Formula; Symmetry; Case; Method; Force from third-order IFCs as % of that from second-order IFCs at classical thermal displacements; Percentage contribution of four-phonon processes to the scattering of heat-carrying phonons; Coherence contribution to lattice thermal conductivity in percent
YP5O14; C2/c; 300 K; r2SCAN meta-GGA; 13; 25; 38